Crystal	Symmetry	System	Functional	Length of lattice vector a [Å]	Cell parameter along the b axis [Å]	c lattice constant [Å]	Crystal density [g/cm3]	Average distance from each atom to its closest neighbor [Å]	Shortest bond length from Se to its first coordination sphere [Å]
CsCuSe	Cmcm	-2.4% uniaxial strain along [100]	r2SCAN	5.404	15.58	5.178	4.197	2.737	2.268